DFT results

1. ordered Mg0.5Hg0.5S0.75Se0.25 (R3m, #160), cell parameters taken from Mg2Cd2S3Se: hybrid DFT (HSE06) (remark: without LO-TO splitting) maximum zone-center phonon frequency (no LO-TO splitting) 368 1/cm